polar orthorhombic (Pca21) HfO2 with Y on 18.8% of the cation sites and compensating vacancies on 4.69% of the O sites (stress-free, one quasi-random Hf26Y6O61 cell) was studied in DFT-HSE06 (remark: not checked against measurements; the polar phase is strongly distorted), where its theoretical band gap (counting any defect levels) equals 5.56 eV. Within DFT-PBEsol, perovskite-type SrTiO₃ in which zirconium replaces 1 of the titanium atoms in 4 formula units (epitaxial (111) film, 0% in-plane biaxial strain, P1 symmetry) (remark: not checked against measurements; for one orientation of the dopants) is found to have a theoretical band gap of 2.31 eV. Within DD-PBE0 on r2SCAN+rVV10 geometries, a (111)-stacked superlattice of perovskite-structured SrTiO₃ and SrHfO₃ (monoclinic Pc, 2:2 cation planes per period, zero-stress geometry) (remark: not checked against measurements) is found to have a theoretical band gap of 4.37 eV. Within DFT-PBEsol, tetragonal (P42/nmc) Hf0.5Zr0.5O2 with Ca on 3.12% of the cation sites and compensating vacancies on 1.56% of the O sites (clamped to the polar phase's (111) plane at +2% biaxial strain, in its own lowest orientation, one quasi-random Zr16Hf15CaO63 cell) (remark: not checked against measurements; the tetragonal cell is distorted, and is tetragonal only on average) is found to have a theoretical band gap (counting any defect levels) of 3.99 eV. Within r2SCAN+rVV10, non-polar orthorhombic (Pbcn) HfO2 with Sc on 6.25% of the cation sites, compensating vacancies on 1.56% of the O sites and uncompensated vacancies on 3.12% of the O sites (unstressed, disorder represented by a single Hf₃₀Sc₂O₆₁ quasirandom cell) (remark: not checked against measurements) is found to have a theoretical band gap (counting any defect levels) of 1.59 eV. α-PbO2-type TiO2 with 4 Al for Ti and 2 O vacancies in 12 formula units (lowest arrangement found, stress-free, space group P-1) was studied in HSE06 on r2SCAN+rVV10 geometries (remark: not checked against measurements; the α-PbO2-type cell is probably only metastable; the α-PbO2-type cell's phonons weren't tested), where its theoretical band gap equals 4.27 eV. Within rev-vdW-DF2, a 5-layer stack of BN in Ab Bc Ca Ab Bc stacking (sites lettered from the bottom, anions in capitals) (remark: not checked against measurements) is found to have a theoretical band gap of 3.88 eV. wz-Al₀.₆₇Sc₀.₃₃N with a cation-site Y concentration of 2.08% (σ = 0, Al₃₁Sc₁₆YN₄₈ SQS (one configuration), lowest path found for P reversal of 48 f.u., no constraint on the path) was studied in HSE06 on r2SCAN+rVV10 geometries, where its theoretical band gap (at the transition state) equals 3.93 eV.